Simulation summary

When RuRh2Zn (space group P4/mmm) is calculated with PBEsol, the lowest optical phonon frequency at Γ (imaginary shown as negative) is 146.6 1/cm, the phonon-limited basal-plane resistivity at 300 K is 9.142 micro-ohm cm, the phonon contribution to the c-axis resistivity at 300 K is 13.06 micro-ohm cm, the total EPC strength λ is 0.293 and the electron mean free path at 300 K is 9.830 nm.

When ZnHgCd2S4 (space group No. 115) is calculated with PBEsol, the volume is 23 Å³ per atom.